With DFT-PBEsol, we obtain for a neutral P vacancy (site 3 of 4) in Ga3Al5P4As4 (R3m) (48-atom cell, from the pure elements) a defect formation energy of 3.48 eV.

With DFT-HSE06, we obtain for a neutral vacancy on the Hf sublattice in YHfGe (#129) (vs. pure elements, 24 atoms/cell) (remark: doubtful: it includes the strain energy of another functional's geometry) a defect formation energy of 1.76 eV.

Calculations on a neutral Se vacancy (site 1 of 3) in Ag2MnSbSe4 (Pmn21) (32-atom cell, from the pure elements) with r2SCAN+rVV10 (remark: doubtful: it includes the strain energy of another functional's geometry) yield a defect formation energy of 0.77 eV.

Calculations on neutral interstitial Ti in Ti₇MoC₄ (#160) (vs. pure elements, 24 atoms/cell) with DFT (LDA) (remark: doubtful: it includes the strain energy of another functional's geometry) yield a defect formation energy of 3.38 eV.

Calculations on a neutral B interstitial defect in SrPt₄Ga₂ (#136) (vs. pure elements, 28 atoms/cell) with DFT-HSE06 (remark: doubtful: it includes the strain energy of another functional's geometry) yield a defect formation energy of 0.74 eV.

With PBEsol+D3, we obtain for a neutral Sn-on-As antisite defect in LiSnAs (#166) (vs. pure elements, 24 atoms/cell) (remark: doubtful: it includes the strain energy of another functional's geometry) a defect formation energy of 0.94 eV.

Calculations on neutral interstitial Se in YZrPSe (#160) (vs. pure elements, 28 atoms/cell) with DFT-r2SCAN yield a defect formation energy of 2.45 eV.

Calculations on a neutral vacancy on the Y sublattice in YZn₆Ga₂ (#123) (vs. pure elements, 36 atoms/cell) with DFT-PBEsol (remark: doubtful) yield a defect formation energy of 3.28 eV.

With DFT-r2SCAN, we obtain for a neutral In-on-Ta antisite in BaInTaO5 (C2/c) (32-atom cell, from the pure elements) a defect formation energy of 9.59 eV.

With DFT-PBEsol, we obtain for a neutral U-on-Ni antisite defect in UNi₄Al (#216) (vs. pure elements, 24 atoms/cell) a defect formation energy of 1.70 eV.

Calculations on a neutral vacancy on the Pt sublattice in Zr₂PtPdAl₂ (#187) (vs. pure elements, 36 atoms/cell) with r2SCAN+rVV10 (remark: doubtful: it includes the strain energy of another functional's geometry) yield a defect formation energy of 3.37 eV.

With PET-OMat-S (machine-learned potential), we obtain for a neutral Sn-on-Ag antisite defect (site 2 of 2) in Ag₂SnSb (#11) (vs. pure elements, 32 atoms/cell) a defect formation energy of 0.17 eV.

With PET-OMAD-S (machine-learned potential), we obtain for a neutral Li interstitial defect in In₅GaN₄As₂ (#8) (vs. pure elements, 24 atoms/cell) a defect formation energy of -0.33 eV.

With DFT-r2SCAN, we obtain for a neutral vacancy on the Ga sublattice in PdCuGaO₄ (#74) (vs. pure elements, 28 atoms/cell) a defect formation energy of 5.91 eV.

With SevenNet-0 (machine-learned potential), we obtain for a neutral Sr-on-Ag antisite defect (site 3 of 3) in SrAg₆As₂ (#123) (vs. pure elements, 36 atoms/cell) a defect formation energy of -0.61 eV.

Calculations on a neutral vacancy on the Sn sublattice in BaMg₆Sn₂ (#123) (vs. pure elements, 36 atoms/cell) with DFT-r2SCAN yield a defect formation energy of 1.60 eV.

Calculations on a neutral vacancy on the Mo sublattice (site 1 of 2) in TaW₃Mo₂N₆ (#8) (vs. pure elements, 36 atoms/cell) with DFT-HSE06 (remark: doubtful: it includes the strain energy of another functional's geometry) yield a defect formation energy of -2.50 eV.

Calculations on a neutral vacancy on the Sn sublattice in RhPtPdSn (#47) (vs. pure elements, 32 atoms/cell) with PET-OMAD-S (machine-learned potential) yield a defect formation energy of 3.77 eV.

With DFT-r2SCAN, we obtain for a neutral vacancy on the As sublattice (site 4 of 4) in Ga₄Al₃As₇ (#5) (vs. pure elements, 56 atoms/cell) a defect formation energy of 4.21 eV.

With DFT-r2SCAN, we obtain for a neutral vacancy on the Cu sublattice (next to 1 Cu and 4 S) in Ba₂LaCu₅S₆ (#12) (vs. pure elements, 42 atoms/cell) (remark: doubtful: it includes the strain energy of another functional's geometry) a defect formation energy of 0.21 eV.

With PET-OMat-S (machine-learned potential), we obtain for a neutral vacancy on the S sublattice (site 2 of 3) in TiMn₂S₆ (#164) (vs. pure elements, 36 atoms/cell) (remark: doubtful: it includes the strain energy of another functional's geometry) a defect formation energy of 1.39 eV.

Calculations on a neutral vacancy on the In sublattice (next to 4 As) in In₂Ga₄As₅Sb (#6) (vs. pure elements, 24 atoms/cell) with GAM (remark: doubtful) yield a defect formation energy of 2.45 eV.

Calculations on neutral interstitial C in Ta₂Mo₃CrC₆ (#156) (vs. pure elements, 48 atoms/cell) with PET-MAD-S 1.6 (machine-learned potential) yield a defect formation energy of -0.07 eV.

With DFT-r2SCAN, we obtain for a neutral vacancy on the Sn sublattice (site 2 of 6) in Sn₆GeSi₅ (#6) (vs. pure elements, 24 atoms/cell) a defect formation energy of 1.56 eV.